First-principles data

V2NbTa2C5 (Immm), (001) surface, 15.3 Å film by DFT (PBEsol) → E_vac − EF 4.24 eV
nickel, thin (111)-oriented layer, thickness t ≈ 10 Å by DFT (PBEsol) → E_vac − EF 5.23 eV
ordered NbAs0.5P0.5 (010) surface (Imm2, orthorhombic), d_slab = 8.5 Å by r2SCAN+D3(BJ)-ATM → E_vac − EF 4.62 eV
TaWSe4, 2D slab by DFT (r2SCAN) → E_vac − EF 5.44 eV